First-principles data

Task: estimate the WC result for rhombohedral W2Co3Ni3 [R32, no. 155].
Answer: electronic density of states near the Fermi level (within about 0.2 eV) 0.745 states/eV per atom

Q: What does r²SCAN give for HfZr7Pt2Cu2 [Cm]?
A: The formation energy per atom is -0.46 eV atom⁻¹.

Task: estimate the r²SCAN result for a Se dopant on a Br site (Se(Br)) in a sheet of ScBr3 (16.7% Se).
Answer: ionization potential 6.99 eV

Task: estimate the N12 result for a (010)-oriented surface of monoclinic Sc2S3 [C2/c, no. 15] (10.8 Å film).
Answer: ionization potential 5.74 eV

Task: estimate the PBEsol result for a (010) film of CaPb2Te3 (about 10 Å thick).
Answer: ionization potential 4.50 eV

Task: estimate the PBEsol result for an Ag dopant on a Cu site (Ag(Cu)) in cubic Co7Cu [Fm-3m, no. 225] (1 in 4).
Answer: cell parameter a 6.992 Å, average bond length at the dopant site (12 nearest neighbors) 2.528 Å and change in cell volume per atom 1.593 %

Q: What does HSE06 give for a neutral Cd vacancy (site 3 of 5) in Cd5STe4 [Cm] (30-atom cell, from the pure elements) (remark: doubtful: it includes the strain energy of another functional's geometry)?
A: The formation energy E_f is 3.57 eV.

Q: What does PET-OMat-S+D3(BJ) (machine-learned potential) give for a neutral Cl vacancy in VCl3 [P-31m] (24-atom cell, V-rich)?
A: The formation energy E_f is 0.57 eV.